We ran r2SCAN+U on Cu<sub>3</sub>SrO<sub>4</sub> (No. 123) and found that its E<sub>form</sub> is -1.37 eV per atom.
When Hf<sub>2</sub>PdO<sub>5</sub> (No. 10) is calculated with r2SCAN, the E<sub>form</sub> is -2.86 eV per atom.
When SbAsSe<sub>4</sub> (No. 1) is calculated with r2SCAN+rVV10, the E<sub>form</sub> is -0.16 eV per atom.
When Y₆MnTe₂ (P6̄2m, #189) is calculated with r2SCAN, the E<sub>form</sub> is -0.71 eV per atom.
We ran HSE06 on ordered Cs<sub>0.25</sub>Na<sub>1.75</sub>S<sub>5</sub> (No. 14) and found that its E<sub>form</sub> is -0.56 eV per atom.
We ran r2SCAN on Al<sub>8</sub>Fe<sub>4</sub>La (No. 1) and found that its E<sub>form</sub> is -0.30 eV per atom.
We ran r2SCAN+rVV10 on CuInSn2SiN4 (Cc) and found that its E<sub>form</sub> is -0.24 eV per atom.
When GeSb2Se6 (P-31m) is calculated with r2SCAN+rVV10, the E<sub>form</sub> is -0.17 eV per atom.
We ran r2SCAN on PdTi<sub>2</sub>BaAs<sub>4</sub> (No. 63) and found that its E<sub>form</sub> is -0.93 eV per atom.
When Co<sub>2</sub>LaF<sub>7</sub> (No. 14) is calculated with r2SCAN+U, the E<sub>form</sub> is -3.15 eV per atom.
When GaScTe<sub>2</sub>Se (No. 36) is calculated with r2SCAN+rVV10, the E<sub>form</sub> is -1.05 eV per atom.
When ZnCu<sub>4</sub>S<sub>3</sub> (No. 5) is calculated with r2SCAN, the E<sub>form</sub> is -0.35 eV per atom.